DFT results

Formula  Space group  Method  Remark  ΔH_f [eV atom⁻¹]
Ga2GeTe4  I-4m2  PET-OMAD-S (machine-learned potential)  -  -0.08
SrTaSb2  R-3m  MACE-MPA-0 (machine-learned potential)  -  -0.29
InYSe2 (indium yttrium selenide)  No. 15  MACE-MPA-0 (machine-learned potential)  -  -1.09
intermetallic WFe3  No. 123  BEEF-vdW  -  0.05
C4H6O  C2/c  rVV10  -  -0.24
Y3NiAl3Ge2 (yttrium nickel aluminum germanide)  No. 189  DFT (LDA)  -  -0.83
RuCoSi4 (ruthenium cobalt silicide)  No. 166  PET-OMat-S (machine-learned potential)  -  -0.36
SrIn2O4  R-3m  DFT (LDA)  doubtful: it includes the strain energy of another functional's geometry  -2.18